Calculated properties

compound	space group	functional	remark	result
Sr (0001) deposited on Ar (111)	-	r2SCAN+rVV10	this method failed a lab check: work of separation	work of separation (WoS) 0.0700 J/m2
DyAlCO	P63mc	r2SCAN	-	atomic volume 13 Å³/atom
CuScS<sub>2</sub> (11-20)/InP (110) stack	-	r2SCAN+rVV10 with HSE06 band edges	-	valence band offset of CuScS<sub>2</sub> with respect to InP 0.285 eV; conduction band offset of CuScS<sub>2</sub> with respect to InP 0.751 eV
Fe<sub>3</sub>Al<sub>2</sub>Si<sub>3</sub> (001)/ZnPdF<sub>6</sub> (12-32) stack	-	r2SCAN+rVV10 with HSE06 band edges	-	valence band offset of Fe<sub>3</sub>Al<sub>2</sub>Si<sub>3</sub> with respect to ZnPdF<sub>6</sub> 2.92 eV; conduction band offset of Fe<sub>3</sub>Al<sub>2</sub>Si<sub>3</sub> with respect to ZnPdF<sub>6</sub> 0.0186 eV
Pd (111) deposited on TiAl (101)	-	r2SCAN+rVV10	-	work of separation (WoS) 5.44 J/m2; shortest film–substrate distance 2.56 Å; V<sub>CPD</sub> 0.858 eV
BP (100) deposited on RuGa<sub>2</sub> (010)	-	r2SCAN+rVV10	-	shortest film–substrate distance 2.12 Å
SrAu<sub>2</sub>Al<sub>2</sub> (114)	#139	r2SCAN	-	specific surface energy 1.0 J/m2
SrBi<sub>2</sub>O<sub>4</sub> (100) deposited on Au<sub>2</sub>O<sub>3</sub> (010)	-	r2SCAN+rVV10	-	work of separation (WoS) 1.15 J/m2; shortest film–substrate distance 2.01 Å; interface dipole barrier -2.78 eV
bilayer Cr3Se4	-	r2SCAN+rVV10	-	out-of-plane interlayer stiffness 56.7 GPa/nm; interfacial shear stiffness 19.0 GPa/nm; van der Waals gap (nucleus to nucleus) 3.01 Å
P63/mmc Re(10-10) on R-3m LaSb5O12(10-11)	-	r2SCAN+rVV10	this method failed a lab check: work of separation	work of separation (WoS) 2.26 J/m2
Nb (110) deposited on LaN (100), fit 2	-	r2SCAN+rVV10	this method failed a lab check: work of separation	work of separation (WoS) 2.09 J/m2
Pnma Ca3SiO(001) on P42/mnm MnF2(100)	-	r2SCAN+rVV10	-	work of separation (WoS) 1.39 J/m2; shortest film–substrate distance 2.17 Å; interface dipole barrier -2.40 eV
Amm2 BaTiO3(010) on Pna21 CdP2(100)	-	r2SCAN+rVV10	-	work of separation (WoS) 0.887 J/m2; shortest film–substrate distance 2.20 Å; interface dipole barrier -0.489 eV
Au (110)/BaSiF<sub>6</sub> (11-20) Schottky contact	-	r2SCAN+rVV10 with HSE06 band edges	this method failed a lab check: a barrier's change between two metals on one substrate	electron injection barrier 4.66 eV; hole injection barrier 5.66 eV
CuNbO<sub>3</sub> (021)/TeO<sub>2</sub> (100) stack, fit 2	-	r2SCAN+rVV10 with HSE06 band edges	-	valence band offset of CuNbO<sub>3</sub> with respect to TeO<sub>2</sub> 1.15 eV; conduction band offset of CuNbO<sub>3</sub> with respect to TeO<sub>2</sub> -0.737 eV
Ni<sub>3</sub>Ru/a-Al<sub>2</sub>O<sub>3</sub>	-	r2SCAN	a learned potential made the glass; this method failed a lab check: effective work function on HfO₂	EWF 4.50 eV